the gas-phase dissociative electron attachment e⁻ + GeH2Me2 → GeHMe2⁻ + H by r2SCAN-D4//ωB97X-D3(BJ) (remark: not checked against measurements) -> thermodynamic threshold energy at 0 K 2.30 eV